DFT results

crystal & symmetry & method & remark & energy of mixing from WMoS4 and WSnS4 in the P-6m2 structure [meV/atom] \\
\hline
W$_2$SnMoS$_8$ & Pmm2 & PET-MAD-S 1.6 (machine-learned potential) & doubtful: it includes the strain energy of another functional's geometry & 87.45 \\